First-principles data

IrSnNaH6 (No. 156) / GGA-PBEsol / lowest optical phonon at the zone centre (negative if imaginary) 54.79 cm⁻¹ / mean electronic relative permittivity 7.743 / long-wavelength refractive index (mean over directions) 2.783
Al4CN2O (No. 121) / GGA-PBEsol / lowest optical phonon at the zone centre (negative if imaginary) 298.7 cm⁻¹ / mean lattice thermal conductivity at 300 K 85.55 W/(m K) / lattice thermal conductivity across the c axis at 300 K 86.31 W/(m K) / lattice thermal conductivity along the c axis at 300 K 84.03 W/(m K) / mean lattice thermal conductivity at 300 K with a single isotope of each element 85.67 W/(m K)
AgRhIr2 (No. 25) / PET-OMat-S (machine-learned potential) / lowest optical phonon at the zone centre (negative if imaginary) 101.0 cm⁻¹
scheelite scandium orthovanadate / GGA-PBEsol / lowest optical phonon at the zone centre (negative if imaginary) 173.8 cm⁻¹ / mean electronic relative permittivity 6.139 / long-wavelength refractive index (mean over directions) 2.478 / birefringence (extraordinary less ordinary index) -0.174